DFT results

Task: estimate the r2SCAN on r2SCAN+rVV10 geometries result for a Ru atom (in O2Ru; bonded to 2 O, and to 3 W of the surface) of reacted RuO4 (split into O2Ru (on W) and 2 × O (on W)) on (110) surface of tungsten with a 2×1 superstructure of oxygen in threefold hollows at half-monolayer coverage (θ = 0.88 nm⁻²) (remark: other products may be lower).
Answer: ground-state partial charge on Ru from Bader analysis 0.26 e, Bader charge of Ru with the core hole (hole charge included) 0.04 e and core-hole-induced increase in the adsorbate's Bader electron count (overestimates CT) 1.12